First-principles data

HSE06 predicts that N on C's site with added H near the interface of nitrided SiO2 on the polar faces of 4H-SiC (3.8 Å into the 4H-SiC from interface 1, the Si face, (0001), of 4H-SiC against nitrided SiO2) (remark: one site in one model; a metastable level; its depth differs with its charge; this method missed its lab check) has an Et − Ev (+2/+1), 4H-SiC of 2.15 eV and an Et − Ev (+1/0), 4H-SiC of 0.74 eV.
HSE06 ΔSCF on r²SCAN geometries gives the B-Sc pair (B_C–Sc_Si) in 4H-silicon carbide [P6_3mc, No. 186] (4H polytype, charge 0, on the C site with 4 Si at 1.88 to 1.90 Å and the Si site with 4 C at 1.88 to 1.89 Å, atom: Sc with 3 C at 2.12 to 2.17 Å and 1 B at 2.22 Å, part of the defect) (remark: such values missed their lab check, which had only other elements) a Sc 2p BE shift referenced to the scandium-on-silicon defect with charge -1 of 1.21 eV.
HSE06 on r²SCAN geometries gives an In atom (neighbours O at 2.07, 2.08, 2.09, 2.11 and 2.20 Å; nearest metal In at 2.98 Å; 2.6 Å from the defect) at interstitial H (charge +1; as a hydroxyl; nearest metals In at 2.5 Å, In at 2.6 Å, Ga at 2.9 Å, In at 3.2 Å and In at 3.5 Å) in low-density amorphous InGaZnO4 (5.53 g/cm³) (remark: such values missed their lab check, which had only other elements; a learned potential made the glass) a quadrupole coupling constant C_Q of ¹¹⁵In of 211 MHz and an EFG tensor asymmetry of 0.65.
r2SCAN predicts that Zn at the Rh(111)/TaN(0001) coincidence interface with Ta-terminated WC-type TaN (most stable site, one solute atom per 1.00 nm², matched at 16:13 surface cells, rotated by 13.9°, TaN strained by 1.5% and 1.5%) (remark: an idealized interface, with no sites tried inside the TaN) has a distance from the Zn solute to the nearest Rh atom of 2.64 Å, an atoms-in-molecules (AIM) charge of the Zn solute atom of 0.49 e and a site volume of the Zn solute from Voronoi tessellation of 14.1 Å^3.
r²SCAN ΔSCF predicts that a Ga atom (neighbours O at 1.85, 1.85, 1.86 and 1.89 Å; nearest metal Ga at 3.21 Å; 2.63 Å from the defect) at interstitial H (charge +1; as a hydroxyl; nearest metals Zn at 2.4 Å, In at 2.5 Å, Zn at 2.5 Å, Ga at 2.6 Å and Zn at 2.7 Å) in amorphous phase of In-Ga-Zn-O with 3:2:1 cation stoichiometry (remark: not checked against measurements; a learned potential made the glass; without the cell's charged background, about 0.2 eV higher per unit of positive charge) has a ΔEB(Ga 2p) with respect to the pristine-film Ga average of 0.26 eV.
PBEsol predicts that a single Mo adatom supported on a MoSe2 monolayer sheet (unreacted with the surface) (remark: the same calculation in r2SCAN+rVV10 missed its lab check) has an adsorption energy relative to the isolated gas-phase atom (positive = exothermic) of 1.45 eV.
optB88-vdW//rev-vdW-DF2 predicts that the reaction Ru(CH2CHCH2)2(cod)* → Ru(CH2CHCH2)(CH2CCH2)(cod)* + H* on Ru(0001) precovered with 7.5 CO per nm² (1.59 nm² cell, cod: 1,5-cyclooctadiene) (remark: the same calculation in rev-vdW-DF2 missed its lab check on clean surfaces' barriers; any barrier to entering the layer is left out) has an Ea,app (from the gas-phase reactant) of -1.07 eV.
PBEsol on r²SCAN geometries gives vacancy-assisted Mn migration in OsAl [Pm-3m, No. 221] (on Os's site, paired with a vacancy of Os) (remark: not checked against measurements) an impurity–vacancy binding energy (positive if attractive) of 0.06 eV.
r2SCAN predicts that V on W's site in amorphous Ta40W35Si25 (mean over sites) (remark: not checked against measurements; a learned potential made the glass; the electronic state varies in some hops; only 2 sites gave a value; sites were chosen for an easy hop of the host's atom) has an energy barrier for hopping into an adjacent W vacancy of 1.30 eV and an activation energy of the vacancy hop relative to that of W itself (difference in barriers minus vacancy binding) of -0.29 eV.
RPBE ΔSCF on r²SCAN+rVV10 geometries gives a Si atom (in ClH2Si; bonded to 2 H and Cl, and to 5 Cu of the surface) of the adsorbed product of the step SiH2Cl2 → SiH2Cl* + Cl* on pristine copper (110) substrate (coverage 0.93 per nm²) (remark: its lab check passed, but had no case like this; the product may have lower forms) a Si 2p3/2 binding energy (referenced to the Fermi level, calibrated to one measured line) of 100.68 eV.
PBEsol ΔSCF on r²SCAN geometries predicts that an O atom (bonded to 1 Zr at 2.12 Å, 2 W at 2.15 to 2.17 Å and 1 La at 2.53 Å; bonded to the added La; 1.5 Å outside the electrode's outer plane that the polarization points towards) at La on Zr's site (2.7 Å into the orthorhombic Hf0.5Zr0.5O2 from the electrode's outer plane that the polarization points towards) in a stack of W(001)/orthorhombic Hf0.5Zr0.5O2/W(001) stack with 6.0 extra O atoms per nm² (remark: atoms' shifts narrowly missed their lab check; one small model of the interface; the stack has a lower, rebuilt form; includes a wider rearrangement of the stack; the oxide's binding energies are probably too high) has an O 1s BE (vs. EF, calibrated to one measured line) of 530.87 eV.
transition-state theory on HSE06-D3(BJ)//r²SCAN+rVV10 with a ωB97M-V cluster correction predicts that the reaction Ge2H6(g) → GeH3* + GeH3* (dissociative adsorption; GeH3 goes to the Ge atom and GeH3 to the Ga atom) at the two atoms of one dimer (bare Ge and bare Ga) on otherwise hydrogen-terminated Ge(001) 2x1 surface (2.56 nm² cell) (remark: r2SCAN+rVV10 missed its lab check on barriers) has a log10(rate/s⁻¹) per free site from the gas at 1 Torr, 300 °C of -1.3, a log10(rate/s⁻¹) per free site from the gas at 1 Torr, 400 °C of -0.8, a log10(rate/s⁻¹) per free site from the gas at 1 Torr, 500 °C of -0.4, a log10(k/s⁻¹) from the adsorbed state at 300 °C of 4.4, a log10(k/s⁻¹) from the adsorbed state at 400 °C of 5.7 and a log10(k/s⁻¹) from the adsorbed state at 500 °C of 6.6.
HSE06 predicts that the B-N pair (B_Si–N_O) in zircon-type hafnium silicate (in its lowest form at each charge) (remark: the pair may not be bound; not checked against measurements) has an E_f(strained) − E_f(unstrained) for q = -2 at EF = E_VBM, hydrostatic ΔV/V0 = -1.5% of -48 meV, an E_f(strained) − E_f(unstrained) for q = -2 at EF = E_VBM, hydrostatic ΔV/V0 = +1.5% of 31 meV, a formation energy at -2% (001) biaxial strain relative to the unstrained crystal, charge state -2, Fermi level at the valence band maximum of -112 meV, a formation energy at +2% (001) biaxial strain relative to the unstrained crystal, charge state -2, Fermi level at the valence band maximum of -4 meV, a formation energy at -1% strain under [100] uniaxial stress relative to the unstrained crystal, charge state -2, energetically most favourable orientation, Fermi level at the valence band maximum of -24 meV and a formation energy at +1% strain under [100] uniaxial stress relative to the unstrained crystal, charge state -2, energetically most favourable orientation, Fermi level at the valence band maximum of 2 meV.
rev-vdW-DF2 gives the band of the bend of OH bonded to two Hf (mixed with the symmetric Hf-O stretch of OH bonded to two Hf; the 7th highest in wavenumber of 7 such; one mode per cell) at the reacting site after the step O-HfCl3* + H2O → O-HfCl2(OH)* + HCl (earlier: HfCl4 binds at O-H and loses Cl as HCl) on amorphous HfO2 with 6.7 OH per nm² (1.2 nm² cell) (remark: not checked against measurements; one small patch, and a learned potential made the glass; the product may have lower forms) an out-of-plane IR intensity per cell of 0.6 km/mol.
RPBE on rescaled r²SCAN geometries predicts that a freestanding 0.64 nm (110) film of purple plague [Fm-3m, No. 225] (3 atomic layers, 300 K, current along [001]) (remark: not checked against measurements) has a ballistic conductance per unit width of 6.34 G₀/nm, a ballistic Landauer conductance per cross-sectional area G/A of 0.760 ×10¹⁵ S/m², a (G_bal/A)/(G_bal/A)_bulk of 1.05 and an electrical conductivity normalized to the bulk value for the same constant relaxation time of 0.797.
PBEsol gives polar orthorhombic Hf0.5Zr0.5O2 (space group Pca2_1) with 6.25% of the cations replaced by Ge and 6.25% by Ce (stress-free, one quasi-random Hf14Zr14Ge2Ce2O64 cell, uniform polarization reversal through the tetragonal structure) (remark: not checked against measurements; probably an upper bound) a switching barrier Eb of 13.7 meV per formula unit.
r²SCAN on r²SCAN+rVV10 geometries gives an O atom (in C10H9Co2O4; bonded to C; O-C 1.14 Å; one of 2 alike) of reacted dicobalt hexacarbonyl tert-butylacetylene (split into C10H9Co2O4 (on Ir), 2 × CO (on Ir) and H (on Ir)) on bare Ir(111) (coverage 0.63 per nm²) (remark: other products may be lower) a ground-state Bader charge of O of -1.12 e and a full span of initial-state O 1s XPS shifts within the set of like atoms (highest − lowest) of 0.06 eV.
r²SCAN-D4//ωB97X-D3(BJ) predicts that Rh(CH2CHCH2)(CO)2 + HF → RhH(CH2CHCH2)F(CO)2 (gas phase, oxidative addition) (remark: the same calculation in ωB97M-V missed its lab check on transition metals' reaction enthalpies; the path may end in a higher isomer of the product) has a heat of reaction ΔH at 298 K of 30.4 kJ/mol.
r²SCAN on HSE06 geometries gives C on P's site next to a vacancy of P in zinc-blende InP [F-43m] (charge +1, spin 1/2, about Cs symmetry, nucleus: In with 3 P at 2.53 to 2.54 Å, with the most spin) (remark: this charge is never the stable one) a ∫(ρ↑ − ρ↓) dV over the atom's Voronoi cell of 0.276 electrons.
optB88-vdW//rev-vdW-DF2 predicts that (CH3)2NNH2 adsorbed on Rh(111) precovered with 1.3 hfac per nm² (1.57 nm² cell, hfac: hexafluoroacetylacetonate) (remark: the same calculation in rev-vdW-DF2 missed its lab check on clean surfaces; the clean surface's cell may differ in width) has an adsorption energy difference from the bare surface (positive if weaker) of -0.57 eV.
r²SCAN ΔSCF on r²SCAN+rVV10 geometries gives a Si atom (in Br3Si; bonded to 3 Br, and to O of the surface) of reacted SiBr4 (split into Br3Si (on O and Zr) and Br (on Zr)) on clean monoclinic ZrO2(-111) surface (coverage 0.75 per nm²) (remark: its lab check passed, but had no case like this; other products may be lower) a Si 2p3/2 core-level binding energy (CLBE, from the surface's pre-adsorption vacuum level, aligned to one measured peak) of 108.51 eV.
r²SCAN on HSE06 geometries gives the Ga-Y pair (Ga_Hf–Y_Hf) in ordered Hf0.5Zr0.5O2 [Pc, No. 7] (polar orthorhombic phase, Hf and Zr in alternate (001) planes, charge -1, spin 1/2, about C1 symmetry) (remark: a lower, rearranged state exists) a total spin-up minus spin-down population of the Ga atoms of -0.01 electrons, a total spin-up minus spin-down population of the Hf atoms of 0.00 electrons, a total spin-up minus spin-down population of the O atoms of 1.03 electrons, a total spin-up minus spin-down population of the Y atoms of 0.00 electrons and a total spin-up minus spin-down population of the Zr atoms of -0.01 electrons.
rev-vdW-DF2 on r²SCAN+rVV10 geometries gives the reaction Si-O + HCl → Si-Cl + H-O of one molecule with one Si-O bond in amorphous SiO_x network with stoichiometry x = 1.75 (represented by Si40O70) (at one 1.62 Å bond picked as typical, with the attacked Si bonded to 3 O and 1 Si, and the leaving O to 2 Si at an angle of 156° to the bond) (remark: the same calculation in r2SCAN+rVV10 missed its lab check on reaction energies; the glass is a bond-switching model) a net reaction energy E_rxn (reference: molecule in vacuum and empty glass matrix, negative values favorable) of 1.04 eV.
LAK with a full core hole on r²SCAN geometries gives an O atom (neighbours Zn at 1.84 Å (which has 3 O), Zn at 1.89 Å (4 O), In at 2.07 Å (5 O); 2.65 Å from the defect) at an O vacancy (charge 0; the missing O was bonded to 3 In and 1 Zn; nearest metals In at 1.8 Å, In at 2.1 Å, Zn at 2.4 Å, In at 2.4 Å and Ga at 2.9 Å) in amorphous phase of In-Ga-Zn-O with 3:1:1 cation stoichiometry (1 eV broadening, energy scale calibrated to ZnO's measured peak) (remark: not checked against measurements; a learned potential made the glass) a maximum cross-section σ_max of the 1st of 3 O K-edge absorption peaks of 0.94 Mb, a cross section at the 2nd of 3 maxima in the O K-edge NEXAFS of 0.97 Mb and an O K-edge absorption cross section at the 3rd of 3 peaks of 0.59 Mb.
PBEsol gives the band of the O-H stretch of weakly hydrogen-bonded OH bonded to Si (2 modes per cell) at the reacting site before the step O-MoCl4* + BEt3 → O-MoEtCl3* + BEt2Cl (earlier: MoCl5 binds at O-H and loses Cl as HCl) on α-cristobalite SiO2(101) with 4.9 single silanols per nm² (1.6 nm² cell) (remark: not checked against measurements) an out-of-plane IR intensity per cell of 210 km/mol.
r²SCAN on HSE06 geometries gives Pt on Ga's site in wurtzite GaN [P63mc] (charge +2, spin 1/2, about Cs symmetry, nucleus: Pt with 4 N at 1.96 to 1.98 Å, part of the defect and with the most spin) a ∫(ρ↑ − ρ↓) dV over the atom's Voronoi cell of 0.402 electrons.
r2SCAN predicts that an In atom (bonded to 5 O; 3.61 Å from the defect) at an O vacancy holding one H (charge +1; as H on metal; the missing O was bonded to 2 Ga; nearest metals Ga at 1.8 Å, Ga at 2.4 Å, Zn at 2.7 Å, Ga at 2.9 Å and Zn at 3.0 Å) in amorphous phase of In-Ga-Zn-O with 1:4:1 cation stoichiometry (remark: not checked against measurements; a learned potential made the glass; without the cell's charged background, about 0.2 eV higher per unit of positive charge; with the core hole its sign may differ) has an initial-state In 1s binding energy relative to the average for indium in the defect-free film of -0.37 eV and a change in the atom's initial-state In 1s binding energy on introducing the defect of 0.08 eV.
r2SCAN predicts that the N-H pair (N_O–H_i) in beta-gallium(III) oxide (on the O site with 3 Ga neighbours at a mean 1.87 Å, net spin 0 μB at charge +2 and 1 μB at charge +1, in a metastable form at charge +1) (remark: one charge is never the lowest (negative U); the pair isn't bound at some charges) has a ΔQ in the one-dimensional configuration coordinate diagram (+2/+1) of 4.01 amu^½ Å and a maximum atomic displacement between charge states +2 and +1 of 0.56 Å.
r²SCAN on r²SCAN+rVV10 geometries gives a B atom (bonded to 3 H, and to 3 Mo of the surface) of intact adsorbed BH3 on pristine molybdenum (110) substrate (coverage 0.89 per nm²) a ground-state Bader charge of B of 0.94 e, a Bader charge of B with the core hole (hole charge included) of -0.59 e and a Bader electrons gained by the adsorbate upon core-hole creation (overestimates the charge transfer) of 0.90.
RPBE on r²SCAN geometries predicts that lanthanum interstitial in amorphous Ta4N (relaxed from the largest voids, mean over sites) (remark: not checked against measurements; a learned potential made the glass) has a heat of solution relative to bulk La of 2.07 eV.
RPBE on rescaled rev-vdW-DF2 geometries gives phosphorus replacing one silicon atom in the outermost layer of the (210) surface of TiSi terminated by silicon and titanium (axes b < c < a) (remark: the same calculation in rev-vdW-DF2 missed its lab check on pure metals) an E_subst for P replacing Si, with μ(P) = E(PH3, gas) − (3/2)E(H2, gas) and μ(Si) = E(solid Si) per atom of -1.03 eV and a seg. energy (ref. like site at depth 5.0 Å, negative favors this site) of -0.74 eV.
HSE06 on r²SCAN geometries predicts that a Ga atom (bonded to 5 O; to 4 O without the defect; 2.36 Å from the defect) at interstitial H (charge -1; as a hydroxyl; nearest metals Ga at 2.4 Å, Ga at 2.5 Å, Ga at 2.5 Å, Ga at 2.6 Å and Zn at 2.6 Å) in amorphous Ga-Zn-O with Ga:Zn = 5:1 (remark: such values missed their lab check; a learned potential made the glass; metals trap two of the electrons; includes a lasting rearrangement of the glass) has a ⁷¹Ga quadrupole coupling C_Q (eQV_zz/h) of -23.1 MHz.